First-principles data

ordered WS0.5Se1.5 [P3m1] was studied in GW (G0W0 from PBE), where its computed smallest direct gap equals 1.752 eV.